cubic PaP (Fm-3m) | r2SCAN | ΔEf -1.46 eV/atom
cubic CdIn5O8 (F-43m) | r2SCAN | ΔEf -1.69 eV/atom
AgInS2 (P-4m2) | r2SCAN+rVV10 | ΔEf -0.54 eV/atom
orthorhombic Y2Pd3Ga4 (Pbcn) | r2SCAN | ΔEf -0.81 eV/atom
tetragonal NaGaTe2 (I4/mcm) | r2SCAN | ΔEf -0.72 eV/atom
tetragonal Rb8Na (I4/mmm) | r2SCAN+rVV10 | ΔEf 0.01 eV/atom
monoclinic Na2SnSe3 (P21/c) | r2SCAN+rVV10 | ΔEf -0.93 eV/atom
rhombohedral silver orthoborate (R32) | r2SCAN | ΔEf -0.97 eV/atom
CaNiGa6 (P4/mmm) | r2SCAN | ΔEf -0.40 eV/atom
orthorhombic TiSn7O16 (Immm) | r2SCAN | ΔEf -2.04 eV/atom
orthorhombic strontium trisulfide (Aea2) | r2SCAN | ΔEf -1.20 eV/atom
rhombohedral CaGeBr4 (R-3m) | HSE06+D3 | ΔEf -1.40 eV/atom
tetragonal CaHf4N5 (I4/m) | r2SCAN | ΔEf -1.84 eV/atom
orthorhombic CaV3O6 (Immm) | r2SCAN | ΔEf -2.74 eV/atom
orthorhombic Nb3Be3B (Imm2) | r2SCAN | ΔEf -0.39 eV/atom
Zr6Co23 (Fm-3m) | r2SCAN+rVV10 | ΔEf -0.20 eV/atom
sphene (calcium titanium silicate) (C2/c) | r2SCAN | ΔEf -3.32 eV/atom; vs observed: CaTiSiO5 (titanite, P21/c): formation enthalpy -2603 kJ/mol (298 K)
γ-trititanium pentoxide (C2/c) | r2SCAN | ΔEf -3.23 eV/atom; vs observed: Ti3O5 (C2/m): formation enthalpy -586.9 kcal/mol (298 K)
monoclinic Mg15TaSi16O48 (Cm) | r2SCAN | ΔEf -2.73 eV/atom
triclinic CuZn3InS5 (P1) | r2SCAN | ΔEf -0.83 eV/atom
orthorhombic K2ZnTe2 (Ibam) | HSE06+D3 | ΔEf -1.00 eV/atom
orthorhombic FeNi2B (Pnma) | r2SCAN | ΔEf -0.20 eV/atom
monoclinic Ba3In4Bi4 (C2/m) | r2SCANh | ΔEf -0.69 eV/atom
CeMg3Pt2 (Pmc21) | r2SCAN | ΔEf -0.81 eV/atom
tetragonal Rh18Zn10AlB8 (P4/mbm) | r2SCAN | ΔEf -0.51 eV/atom
triclinic Tl4TeSe5 (P-1) | r2SCAN+rVV10 | ΔEf -0.25 eV/atom
orthorhombic YVO3 | r2SCAN+rVV10 | ΔEf -3.37 eV/atom
monoclinic RuSi2 (C2/m) | r2SCAN | ΔEf -0.49 eV/atom; vs observed: RuSi2 (phase not stated): formation enthalpy -16 kcal/mol (298 K)
orthorhombic Cs2PtC2H (Imm2) | r2SCAN | ΔEf -0.07 eV/atom
rhombohedral double perovskite Ba2BiSbO6 | r2SCAN+rVV10 | ΔEf -2.31 eV/atom
Ge2Sb2S5 (P-3m1) | r2SCAN+D4 | ΔEf -0.21 eV/atom
cubic MoRh3 (Pm-3m) | r2SCAN | ΔEf -0.20 eV/atom